First-principles data

Compound  Symmetry  Case  Theory  Result
VPtS4  No. 10  -  RPBE  electronic density of states near the Fermi level (within about 0.2 eV) 0.413 states/eV per atom; spin polarisation near the Fermi level 78.58 %; max. atomic spin moment ms 1.135 μ_B
LaRh2Ge2  No. 139  at a pressure of 8 GPa  LDA  electronic density of states near the Fermi level (within about 0.2 eV) 0.518 states/eV per atom